DFT results

## LiTaO3 in P4/mbm, No. 127
r2SCAN results
remark: doubtful: it includes the strain energy of another functional's geometry
energy relative to the R3c structure: 94.91 meV/atom

## paraelectric LiNbO3
PBEsol results
energy relative to the R3c structure: 26.47 meV/atom